First-principles data

CdMg$_2$O$_4$Zn (#6), -0.8% isotropic strain within the (001) plane by PBEsol (remark: doubtful) -> static dielectric constant κ 8.1
CrFeNi$_2$ (#99) by PBE -> mass density 8.417 g/cm³, average distance from each atom to its closest neighbor 2.464 Å, unit-cell parameter a 2.464 Å, c 7.317 Å, mean Cr-site bond distance (CN = 12) 2.517 Å